First-principles data

| crystal | space group | case | method | remark | result |
|---|---|---|---|---|---|
| LaAlO3 (amorphous) | - | reaction Al-O + HF → Al-F + H-O of one molecule with one Al-O bond, at one 1.78 Å bond picked for a low transition state, with the attacked Al bonded to 4 O, and the leaving O to 3 Al and 1 La at angles of 91°, 92° and 175° to the bond | r2SCAN+rVV10 | a learned potential made the glass; other bonds change too; the molecule falls apart with no barrier; the attacked bond doesn't fully break | ZPE-corrected minus uncorrected reaction energy (both measured from the free gas and the empty glass) 0.12 eV |
| β-Si3N4(0001) terminated with 6.0 NH2 and 6.0 NH groups per nm² | - | reaction N-W(NtBu)2(NMe2)* + NH3 + NH3 → N-W(NtBu)2(NH2)* + HNMe2 + NH3 (co-reactant's ligand exchange; following N-H* + W(NtBu)2(NMe2)2 → N-W(NtBu)2(NMe2)* + HNMe2; the grafted W is bonded to one NH of the surface), 1.50 nm² cell | r2SCAN+rVV10 | - | lower limit for the imaginary reaction-coordinate frequency of the activated complex 1159 cm-1 |
| monoclinic HfO2 | P2_1/c | substitutional W impurity at the Hf site next to a substitutional Zr impurity at the Hf site, charge +1, spin 1/2, about C1 symmetry, nucleus: Zr with 7 O at 2.04 to 2.29 Å, part of the defect, 3.45 Å from the atom with the most spin | DD-PBE0 on HSE06 geometries | hardly checked against measurements for such a metal; the isotropic part is numerically unsure by about 3 MHz; the isotropic part lacks core polarization | ⁹¹Zr isotropic hyperfine coupling constant -1.59 MHz |
| ZrC | Fm-3m | Ir diffusion by exchange with a vacancy, on Zr's site, paired with a vacancy of Zr | RPBE on r2SCAN geometries | the same calculation in r2SCAN missed its lab check; a lower path may be missing | Q at fixed vacancy concentration 2.83 eV |
| ring-opening step cyclo[CCCH2CHCCCHCH]* -> CCH2CHCCCHCHC* on the Ir(100) surface | - | - | rev-vdW-DF2 | - | C–C distance at the transition state (breaking bond) 2.02 angstrom; modulus of the imaginary harmonic frequency of the transition structure on a rigid slab 498 cm-1; net Bader charge of the adsorbate at the transition state -0.77 e; zero-point energy correction to the forward activation energy -0.10 eV |
| GaAs (F-43m) with Zr on 6.25% of the Ga sites (1.4×10²¹ cm⁻³) | - | periodic array of neutral dopants, at the undoped r2SCAN lattice, no spin-orbit coupling | LAK on r2SCAN geometries | not checked against measurements | VBM shift upon doping, with host-core alignment -0.205 eV; fraction of spectral weight preserved at the valence band edge 90 %; atom-projected weight of Zr at the valence band edge EV 5.4 %; exchange splitting of the valence band maximum (minority minus majority spin) 0.016 eV; EC(doped) − EC(undoped) with the host cores aligned 0.115 eV; Bloch character retained by the conduction band edge 86 % |
| RuSi | Pm-3m | Ar bound to the Ru vacancy | PBEsol on rescaled r2SCAN geometries | not checked against measurements; the small cell strains the interstitial, raising its energy | base-10 logarithm of the number of vacancies per host atom needed to bind half of the argon atoms at 100 °C -71.8; base-10 logarithm of the number of vacancies per host atom needed to bind half of the argon atoms at 400 °C -39.5; base-10 logarithm of the number of vacancies per host atom needed to bind half of the argon atoms at 800 °C -24.5 |
| bixbyite In2O3 | - | substitutional Al impurity at the In site next to a substitutional Si impurity at the In site, charge +1, C1 symmetry, local vibrational mode: the highest of 8 found about its light atoms, mainly a stretch of O-Si | HSE06 at r2SCAN's lattice | its lab check passed, but had no case like this; the structure may be metastable in r2SCAN; the defect has a further local mode, which wasn't calculated | harmonic vibrational wavenumber 815 cm-1 |
| reaction Ni(Me-amd)2* → Ni(Me-amd)* + Me-amd* on Al/Ni-terminated NiAl(110) precovered with 11.0 H per nm² | - | 1.64 nm² cell, Me-amd: N,N'-dimethylacetamidinate | r2SCAN+rVV10//rev-vdW-DF2 | the same calculation in rev-vdW-DF2 missed its lab check on clean surfaces' barriers; the barrier may be far too high, as the path may not begin at the reactant's lowest pose; it binds differently on the clean surface | transition-state energy relative to that on the clean surface, both referenced to the gas phase 0.76 eV |
| wurtzite AlN | P63mc | Be on Al's site next to Be on Al's site, charge -1, spin 1/2, about Cs symmetry, nucleus: N with 1 Be at 1.71 Å and 3 Al at 1.88 Å, 3.22 Å from the atom with the most spin | HSE06 hybrid DFT | - | a_iso(¹⁴N) 1.83 MHz; nitrogen-14 anisotropic hyperfine parameter (A∥ − a)/2 1.08 MHz; ¹⁴N NQCC -0.30 MHz; η 0.53; atomic spin population (Voronoi partitioning) 0.018 electrons; PAW-sphere s spin population of the atom 0.001 electrons |
| cubic GaAs | - | substitutional Si impurity at the As site next to an As monovacancy, charge 0, C1 symmetry, local vibrational mode: the highest of 3 | PBEsol at r2SCAN's lattice | - | harmonic vibrational frequency (64-site supercell, single k-point) 398 cm-1 |
| the aqueous reaction Si(OH)3(OCH2CH3) + H3PO4 → CH3CH2OH + Si(OH)3(OP(O)(OH)2) | - | undissociated molecules at 1 mol/L in pure water, no explicit solvent | ωB97M-V/C-PCM//B3LYP-D4 | checked against only a few measurements | Gibbs free energy change for the reaction at 25 °C -3.9 kJ mol⁻¹ |
| (001)-oriented polar orthorhombic ZrO2 film (space group Pca2_1) between two short-circuited CoAl(110) electrodes | - | 8 cation planes thick, CsCl-type CoAl strained to fit the film, abrupt single-domain model, polarization counted from cubic fluorite, polarized from bottom to top, with one O moved from the film's outermost layer into the electrode at the top interface, one per 80 Å², neutral cell | r2SCAN+rVV10 | not checked against measurements; the electrode is strained by up to 6.5% | Bader electron transfer from the defect to the bottom electrode atoms 0.07; number of electrons donated by the defect to the top electrode's own atoms (Bader analysis) -0.77; Q_Bader (moved O) -1.65 e; z-depth of the moved O relative to the electrode's first metal plane (positive into the electrode) 0.88 angstrom |
| ZnInGaO4 | R3m | substitutional Au impurity at the Zn site, ordered model, charge +1 | HSE06 (partly with r2SCAN force constants) + T-matrix | not checked against measurements; the defect's scattering is probably a little low; a charged defect's resonance can depend on the cell's size; the real, disordered material conducts heat much less well | lowest phonon scattering resonance frequency (sharp or broad) from phase-shift analysis 2.1 THz |
| α-quartz SiO2 | - | substitutional Al impurity at the Si site next to Li at an interstitial site, charge +1, spin 1/2, about C1 symmetry, nucleus: Al with 4 O at 1.67 to 1.82 Å and 1 Li at 2.58 Å, part of the defect, 1.82 Å from the atom with the most spin | HSE06 hybrid DFT | HSE06, which gave the structure, may spread the hole too far | e²qQ/h of ²⁷Al -12.4 MHz; η 0.74; atomic spin population (Voronoi partitioning) -0.007 electrons; PAW-sphere s spin population of the atom -0.003 electrons; p-projected spin magnetization within the atom's PAW sphere -0.006 electrons; d-projected spin magnetization within the atom's PAW sphere -0.001 electrons |
| the aqueous reaction CH3C(O)OOH + SiF3(CH2SiH3) → CH3COOH + SiF3(OCH2SiH3) | - | undissociated molecules at 1 mol/L in pure water, no explicit solvent | ωB97M-V/C-PCM//B3LYP-D4 | checked against only a few measurements | Gibbs free energy change for the reaction at 25 °C -294.5 kJ mol⁻¹ |